* addition reaction MoO2(acac)2 + HCHO → Mo(HCOO)(acac)2(OH) in the gas phase, acac: acetylacetonate: ωB97X-D3(BJ) transition-state entropy at 298 K and 1 bar (relative to the separated reactants, triplet path, step 2 of 2) -166.3 J/(mol K), zero-point contribution to the transition-state enthalpy (relative to the separated reactants, triplet path, step 2 of 2) -4.7 kJ/mol
* gas-phase ligand exchange between NbBr5 and Al(N(CH3)2)3 to form Nb(N(CH3)2)Br4 and Al(N(CH3)2)2Br: ωB97X-D3(BJ) transition-state entropy at 298 K and 1 bar (relative to the separated reactants, singlet path, step 2 of 2) -222.4 J/(mol K), zero-point contribution to the transition-state enthalpy (relative to the separated reactants, singlet path, step 2 of 2) 9.2 kJ/mol
* bimolecular oxidative-addition reaction between RuCl2(CO)2(g) and CH4(g) producing RuH(CH3)Cl2(CO)2(g): ωB97X-D3(BJ) transition-state entropy at 298 K and 1 bar (relative to the separated reactants, singlet path, step 1 of 2) -98.4 J/(mol K), zero-point contribution to the transition-state enthalpy (relative to the separated reactants, singlet path, step 1 of 2) 2.3 kJ/mol
* gas-phase ligand exchange Co(Me-amd)2 + BH3 → CoH(Me-amd) + BH2N(C(CH3)(NCH3))(CH3), Me-amd: N,N'-dimethylacetamidinate: ωB97X-D3(BJ) transition-state entropy at 298 K and 1 bar (relative to the separated reactants, quartet path, step 2 of 2) -157.1 J/(mol K), zero-point contribution to the transition-state enthalpy (relative to the separated reactants, quartet path, step 2 of 2) 11.5 kJ/mol
* insertion reaction MoO2Cl2 + GeH2 → MoO2(GeH2Cl)Cl in the gas phase: ωB97X-D3(BJ) transition-state entropy at 298 K and 1 bar (relative to the separated reactants, singlet path, step 2 of 2) -160.9 J/(mol K), zero-point contribution to the transition-state enthalpy (relative to the separated reactants, singlet path, step 2 of 2) 13.2 kJ/mol
* the gas-phase protolysis Pt(CH3)2CpCl + HCl → Pt(CH3)CpCl2 + CH4: ωB97X-D3(BJ) transition-state entropy at 298 K and 1 bar (relative to the separated reactants, singlet path, step 1 of 2) -145.6 J/(mol K), zero-point contribution to the transition-state enthalpy (relative to the separated reactants, singlet path, step 1 of 2) 1.8 kJ/mol
* the gas-phase protolysis Pt(MeCp)(CH3)2I + HI → Pt(MeCp)(CH3)I2 + CH4: ωB97X-D3(BJ) transition-state entropy at 298 K and 1 bar (relative to the separated reactants, singlet path, step 2 of 2) -147.4 J/(mol K), zero-point contribution to the transition-state enthalpy (relative to the separated reactants, singlet path, step 2 of 2) 11.8 kJ/mol
* the gas-phase reaction Ti(N(CH3)2)4 + Si(NH2)4 → Ti(N(CH3)2)3(NH2) + Si(NH2)3(N(CH3)2), second reactant: a molecular model of an amino group; surface modeled: silicon nitride: ωB97X-D3(BJ) transition-state entropy at 298 K and 1 bar (relative to the separated reactants, singlet path, step 2 of 2) -217.9 J/(mol K), zero-point contribution to the transition-state enthalpy (relative to the separated reactants, singlet path, step 2 of 2) 10.0 kJ/mol
* the gas-phase protolysis Pt(OH)F5 + H2O → Pt(OH)2F4 + HF: ωB97X-D3(BJ) transition-state entropy at 298 K and 1 bar (relative to the separated reactants, triplet path, step 1 of 2) -119.5 J/(mol K), zero-point contribution to the transition-state enthalpy (relative to the separated reactants, triplet path, step 1 of 2) -2.4 kJ/mol
* gas-phase formation of Rh(HCOO)F5 and HF from RhF6 and HCOOH by protonolysis: ωB97X-D3(BJ) transition-state entropy at 298 K and 1 bar (relative to the separated reactants, quartet path, step 3 of 3) -110.4 J/(mol K), zero-point contribution to the transition-state enthalpy (relative to the separated reactants, quartet path, step 3 of 3) -10.7 kJ/mol
* the gas-phase oxygen transfer Ru(cymene) + N2O → RuO(cymene) + N2, cymene: p-cymene: ωB97X-D3(BJ) (ωB97X-V for some structures) transition-state entropy at 298 K and 1 bar (relative to the separated reactants, triplet path, step 1 of 2) -163.7 J/(mol K), zero-point contribution to the transition-state enthalpy (relative to the separated reactants, triplet path, step 1 of 2) 3.9 kJ/mol